When the 36 Ga atoms in amorphous Ga-Zn oxide (Ga:Zn = 1:1) (defect-free, quenched sample 7) is calculated with r2SCAN (remark: not checked against measurements; a learned potential made the glass), the standard deviation over atoms of the initial-state Ga 1s shift is 0.20 eV, the lowest initial-state Ga 1s binding-energy shift (relative to their mean) is -0.43 eV and the highest initial-state Ga 1s binding-energy shift (relative to their mean) is 0.52 eV.